First-principles data

With HSE06 at r2SCAN's lattice, we obtain for a substitutional P impurity at the Si site complexed with a substitutional Cl impurity at the C site in 4H-carborundum (space group P63mc) (4H polytype, charge +2, Cs symmetry) an average distance between the defect P atom and 3 neighboring C atoms of 1.805 Å.